Simulation summary

r2SCAN+rVV10 run on vitreous CaMgSi₂O₆, reaction Mg-O + H2O → Mg-OH + H-O of one molecule with one Mg-O bond, at one 2.02 Å bond picked for a low transition state and for a low product, with the attacked Mg bonded to 5 O, and the leaving O to 1 Si, 1 Mg and 1 Ca at angles of 88° and 118° to the bond, in the product (remark: a learned potential made the glass; other bonds change too; the attacked bond doesn't fully break) finished: distance from the attacked Mg to the leaving O = 2.24 Å, distance from the attacked Mg to the molecule's O = 2.01 Å, distance from the molecule's O to the transferred H = 2.56 Å, distance from the leaving O to the transferred H = 1.01 Å
r2SCAN+rVV10 run on vitreous MgAl₂O₄, reaction Mg-O + H2O → Mg-OH + H-O of one molecule with one Mg-O bond, at one 2.14 Å bond picked for a low product, with the attacked Mg bonded to 5 O, and the leaving O to 2 Al and 2 Mg at angles of 106°, 116° and 130° to the bond, in the product (remark: a learned potential made the glass; other bonds change too) finished: distance from the attacked Mg to the leaving O = 3.46 Å, distance from the attacked Mg to the molecule's O = 2.06 Å, distance from the molecule's O to the transferred H = 3.06 Å, distance from the leaving O to the transferred H = 0.98 Å
r2SCAN+rVV10 run on vitreous MgSiO₃, reaction Mg-O + H2O → Mg-OH + H-O of one molecule with one Mg-O bond, at one 1.97 Å bond picked for a low transition state and for a low product, with the attacked Mg bonded to 4 O, and the leaving O to 1 Si and 2 Mg at angles of 91° and 141° to the bond, in the product (remark: a learned potential made the glass; other bonds change too; the attacked bond doesn't fully break) finished: distance from the attacked Mg to the leaving O = 2.06 Å, distance from the attacked Mg to the molecule's O = 1.90 Å, distance from the molecule's O to the transferred H = 4.03 Å, distance from the leaving O to the transferred H = 0.97 Å